Simulation summary

[TASK] O vacancy with added F near the interface of SiO₂ on the (001) surface of Si (model 3), 5.6 Å into the amorphous SiO2 from interface 1 (remark: one site in one model; shallow levels aren't counted): defect charge stable across the Si bandgap = 1 e